DFT results

Crystal & System & Functional & Shortest centre–ligand Zr–O bond distance [Å] & Largest Zr–O separation between centre and ligand [Å] & Smallest oxygen–zirconium–oxygen angle [degrees] & Maximum O-Zr-O angle [degrees] \\
\hline
gaseous ZrO(OH)2⁻ & doublet, anion of: dihydroxooxozirconium & ωB97X-D3(BJ) & 1.782 & 2.029 & 111 & 113 \\